First-principles data

InGa₅PBi₅ (P3m1) was studied in DFT-HSE06, where its formation enthalpy equals -0.02 eV per atom.
barium zinc tungstate (Ba₂ZnWO₆) (Fm3̄m) was studied in DFT (LDA), where its formation enthalpy equals -2.82 eV per atom.
Be₃HgZn₂Te₆ (P3m1) was studied in rSCAN (remark: doubtful: it includes the strain energy of another functional's geometry), where its formation enthalpy equals -0.39 eV per atom.
Within DFT-PBEsol, RbAu₃Te₂ (P3̄m1) is found to have a formation enthalpy of -0.27 eV per atom.
Zr₂TiS₂Se₄ (C2/m) was studied in rev-vdW-DF2, where its formation enthalpy equals -1.41 eV per atom.
ReMo₃S₄Se₂Te₂ (P3m1) was studied in r2SCAN+D3(BJ), where its formation enthalpy equals -0.59 eV per atom.
In₂AlSb₃ (Cm) was studied in DFT-HSE06 (remark: doubtful: it includes the strain energy of another functional's geometry), where its formation enthalpy equals 0.01 eV per atom.
Within DFT-HSE06, CdSnSTe (Pmm2) is found to have a formation enthalpy of -0.40 eV per atom.
Within r2SCAN+SOC, V₆WSi (Pm3̄) is found to have a formation enthalpy of -0.23 eV per atom.
LuTaN₂O (Ima2) was studied in DFT-r2SCAN, where its formation enthalpy equals -2.16 eV per atom.
Within rSCAN, ZnGa₂Te₂Se₂ (C2) (remark: doubtful: it includes the strain energy of another functional's geometry) is found to have a formation enthalpy of -0.61 eV per atom.
Within r2SCAN+rVV10+SOC, Sn₂Hg₂SeTe₃ (R3m) (remark: doubtful: it includes the strain energy of another functional's geometry) is found to have a formation enthalpy of -0.21 eV per atom.
Within MACE-MPA-0 (machine-learned potential), Ag2CuAsO4 (I-4) is found to have a formation enthalpy of -0.77 eV per atom.
Within DFT-HSE06, Ta₄GaC₂As (P6̄m2) is found to have a formation enthalpy of -0.68 eV per atom.
NiTa7 (P4/mmm) was studied in DFT-HSE06, where its formation enthalpy equals 0.01 eV per atom.
CuHg₂AlTeS₃ (P1) was studied in MACE-MPA-0 (machine-learned potential), where its formation enthalpy equals -0.40 eV per atom.